## V2Pd8Ga (#12)
r2SCAN meta-GGA results
formation energy: -0.33 eV per atom

## C18H11ClN3O4Re (#2)
r²SCAN+rVV10 results
energy above hull: 231 meV/atom
cohesive energy: 5.49 eV/atom
density: 2.17 g/cm³
formation energy with spin-orbit coupling: -0.233 eV/atom